DFT results

Q: What does r²SCAN on r²SCAN+rVV10 geometries give for a free-standing (100) film of 6 cation layers cut from antipolar orthorhombic (Pbca) ZrO2 (indexed on a 10.1 × 5.3 × 5.1 Å cell, with 2 H2O taken up on each face per 27 Å² cell) (remark: the same calculation in r2SCAN+rVV10 missed its lab check; the bare film is only metastable)?
A: The E_ads per H₂O on the clean slab (negative if exothermic) is -1.682 eV.